Crystal  System  Functional  Remark  Quadrupole coupling C_Q of ¹⁷O [MHz]
amorphous InGaZnO4 (cooled at 270 K/ps)  O atom (bonded to 3 In and 1 Zn; 3.08 Å from the defect) at an O vacancy holding one H (charge +1; as H on metal; the missing O was bonded to 1 In and 2 Zn; nearest metals Zn at 1.8 Å, In at 2.2 Å, Zn at 2.3 Å, In at 2.8 Å and Ga at 3.1 Å)  HSE06 on r2SCAN geometries  such values missed their lab check; a learned potential made the glass; includes a lasting rearrangement of the glass; the sign means little, as η is near 1  -2.08